formula; functional; remark; result
cubic RbF(100)/orthorhombic Sb2Se3(100) stack, lattice match 2; r2SCAN+rVV10; -; "work of separation 0.159 J/m²; shortest distance across 3.10 Å; interface dipole -0.283 eV"
hexagonal Ru(0001)/bcc Mo(110) stack, lattice match 3; r2SCAN+rVV10; -; "work of separation 5.53 J/m²; shortest distance across 2.50 Å; contact potential 0.591 eV"
cubic InP(100)/tetragonal ThOTe(001) stack; r2SCAN+rVV10; -; "work of separation 0.549 J/m²; shortest distance across 3.08 Å; interface dipole 0.101 eV"
hexagonal CdSe(0001)A/rhombohedral SnSb2Te4(0001) stack; r2SCAN+rVV10; -; "work of separation 0.355 J/m²; shortest distance across 3.19 Å; interface dipole 0.477 eV"
Fm-3m CsF(100) on Fddd SrN6(001); r2SCAN+rVV10; -; "work of separation 0.277 J/m²; shortest distance across 2.34 Å; interface dipole -1.50 eV"
P63/mmc Hf(0001) on C2/m TaAs2(20-1); r2SCAN+rVV10; -; "work of separation 4.08 J/m²; shortest distance across 2.59 Å; contact potential -0.539 eV"
rock-salt MgO(100)/orthorhombic LaYO3(001) stack, lattice match 2; r2SCAN+rVV10; -; "work of separation 0.984 J/m²; shortest distance across 2.09 Å; interface dipole 0.148 eV"
orthorhombic CaTiO3(001)/perovskite YScO3(100) stack; r2SCAN+rVV10; -; "work of separation 2.92 J/m²; shortest distance across 1.95 Å; interface dipole 0.134 eV"
Ta(110)/HfO2(−111) (baddeleyite structure) interface; r2SCAN+rVV10; this method failed a lab check: a work of adhesion's change between two substrates; "work of separation 2.06 J/m²; work of adhesion (at most twice the metal's surface energy) 2.06 J/m²; contact angle 106 degrees"
cubic K2O(111)/orthorhombic Rb2S3(110) stack; r2SCAN+rVV10; -; "work of separation 0.224 J/m²; shortest distance across 2.75 Å; interface dipole -0.539 eV"
cubic CeO2(111)/InSe(0001) (P63/mmc) stack; r2SCAN+rVV10; -; "work of separation 0.441 J/m²; shortest distance across 3.30 Å; interface dipole 0.306 eV"
cubic KMgF3(100)/TiO2(112) (I41/amd) stack; r2SCAN+rVV10; -; "work of separation 0.659 J/m²; shortest distance across 2.15 Å; interface dipole 0.411 eV"
Fm-3m CaO(100) on P63mc CdS(10-10); r2SCAN+rVV10; -; "work of separation 0.714 J/m²; shortest distance across 2.29 Å; interface dipole -2.45 eV"
TiO2(112) (I41/amd)/cubic TlBr(110) stack, lattice match 3; r2SCAN+rVV10; -; "work of separation 0.370 J/m²; shortest distance across 2.61 Å; interface dipole 0.620 eV"
cubic CaO(100)/α-GaGeTe(0001) stack; r2SCAN+rVV10; -; "work of separation 0.333 J/m²; shortest distance across 3.40 Å; interface dipole -0.136 eV"
F-43m InAs(110) on Fm-3m PbSe(110); r2SCAN+rVV10; -; "work of separation 0.915 J/m²; shortest distance across 2.71 Å; interface dipole 0.370 eV"
fcc Ag(111)/tetragonal HfO2(100) stack, lattice match 4; r2SCAN+rVV10; this method failed a lab check: work of separation; work of separation 0.978 J/m²
cubic CaO(100)/orthorhombic ScAlO3(100) stack; r2SCAN+rVV10; -; "work of separation 0.976 J/m²; shortest distance across 2.01 Å; interface dipole -1.51 eV"
fluorite CaF2(110)/monoclinic Y2SiO5(20-1) stack; r2SCAN+rVV10; -; "work of separation 1.00 J/m²; shortest distance across 2.16 Å; interface dipole -1.52 eV"
tetragonal TmOI(001)/hexagonal WSe2(0001) stack; r2SCAN+rVV10; -; "work of separation 0.255 J/m²; shortest distance across 3.90 Å; interface dipole -0.0908 eV"
rock-salt MgO(100)/cubic SrO(100) stack; r2SCAN+rVV10; -; "work of separation 0.510 J/m²; shortest distance across 2.20 Å; interface dipole 0.823 eV"
P-31m CaSb2O6(10-12) on I-4 ZnGa2S4(100); r2SCAN+rVV10; -; "work of separation 0.659 J/m²; shortest distance across 1.90 Å; interface dipole -1.10 eV"
hexagonal Ti(0001)/trigonal CaI2(0001) stack, lattice match 2; r2SCAN+rVV10; this method failed a lab check: work of separation; work of separation 0.530 J/m²
orthorhombic GeSe(100)/tetragonal K2HgO2(001) stack; r2SCAN+rVV10; -; "work of separation 0.250 J/m²; shortest distance across 3.38 Å; interface dipole 0.941 eV"